First-principles data

| Crystal | Space group | Case | Functional | Remark | Result |
|---|---|---|---|---|---|
| [Ce(C2O4)(H2O)7]⁺ cation in water | - | capped square antiprismatic, doublet, ligand bound by 2 carboxyl O; ligand, in any protonation state: oxalate | ωB97M-V/SMD//B3LYP-D4 with 12 explicit outer waters | - | total intrinsic atomic orbital charge on the outer waters 0.25 e |
| 4H-carborundum | P63mc, hexagonal | aluminum–fluorine complex (Al_Si–F_i), Si(h) site, total magnetization 1 μ_B (q = -1) and 0 μ_B (q = -2) | HSE06 | one charge is never the lowest (negative U); the pair isn't bound at some charges | mass-weighted displacement ΔQ between the charge states (-1/-2) 1.87 amu^½ Å; largest displacement of an atom between the charge states (-1/-2) 0.25 Å |
| OH-terminated amorphous HfO2 (6.7 OH nm⁻²) | - | C atom (bonded to 3 H and N; one of 10 alike) of intact adsorbed Ta(NMe2)5, coverage = 0.84/nm2 | HSE06 ΔSCF on r²SCAN+rVV10 geometries | its lab check passed, but had no case like this; one small patch, and a learned potential made the glass; a bond of the surface opens | core-level C 1s binding energy (from the vacuum level of the adsorbate-free surface, calibrated to one measured line) 290.08 eV |
| reaction Co(iPr-dad)2* → Co(iPr-dad)* + iPr-dad* on Co/Si-terminated CoSi(100) precovered with 5.1 Cl per nm² | - | 1.56 nm² cell, iPr-dad: 1,4-diisopropyl-1,4-diazabutadiene | rev-vdW-DF2 | the barrier may be far too high, as the path may not begin at the reactant's lowest pose; the surface itself rearranges; the layer rearranges into a higher form than its reference, and a lower one may exist; a lower path may have been missed; DFT didn't follow the whole path | Co-N distance in the transition state (breaking bond) 2.35 Å; magnitude of the transition state's imaginary frequency (rigid slab) 99 cm-1; net Bader charge on the adsorbate in the transition state -0.27 e; zero-point correction to the forward barrier -0.12 eV |
| MoSi2N4 homobilayer, layers parallel, in the stacking midway between AbBcBbA BcCaCcB and AbBcBbA CaAbAaC | - | under a normal load of 2 GPa, stacking sequence read from the bottom, uppercase = anion | optB86b-vdW | not checked against measurements | energy (enthalpy) relative to AbBcBbA BcCaCcB stacking 18.64 meV per unit cell; interlayer spacing between the facing atomic planes 2.898 Å |
| O vacancy near the interface between amorphous HfO2 and monolayer WSe2, HfO2 on top | - | at a depth of 5.2 Å in amorphous HfO2 from interface 1, 4-fold coordinated by Hf | HISS | one site in one model; shallow levels aren't counted; a nearby site is lower; a lower state of another sort isn't counted; a lower structure may be missing | stable charge with the Fermi level at the VBM of monolayer WSe2 2 e; stable charge with the Fermi level at the CBM of monolayer WSe2 0.00 e |
| polar Pca2₁ phase of Hf0.25Zr0.75O2 with 6.25 cat.% Si | - | zero stress, single Zr23Hf7Si2O64 SQS, single domain, axis 1 ∥ long axis, axis 3 ∥ P (fluorite reference) | LDA | not checked against measurements; a more distorted form of the stress-free polar phase is lower | piezoelectric constant e33 -2.06 C/m²; piezoelectric constant e31 -1.58 C/m²; piezoelectric constant e32 -1.90 C/m²; piezoelectric constant e15 -0.32 C/m²; piezoelectric constant e24 1.26 C/m² |
| clean α-Al2O3(0001) surface | - | etch step SF6(g) → 3 F (each on 1 Al) + SF3 (near the surface, with no covalent bond to it), where the SF3 is held as a cation (SF6 breaking its S-F bond), 1.37 nm² surface cell | transition-state theory on HSE06-D3(BJ)//r²SCAN+rVV10 | not checked against measurements; a spin crossing wasn't calculated; the saddle may be that of another motion | log10 of the rate of crossing the barrier in s⁻¹ (from the gas at 1 Torr, per free site, 25 °C) -16.2; log10 of the rate of crossing the barrier in s⁻¹ (from the gas at 1 Torr, per free site, 250 °C) -7.5; log10 of the rate of crossing the barrier in s⁻¹ (from the gas at 1 Torr, per free site, 600 °C) -2.6; log10 of the rate constant of crossing the barrier in s⁻¹ (from the adsorbed state, 25 °C) -11.7; log10 of the rate constant of crossing the barrier in s⁻¹ (from the adsorbed state, 250 °C) -0.5; log10 of the rate constant of crossing the barrier in s⁻¹ (from the adsorbed state, 600 °C) 5.6 |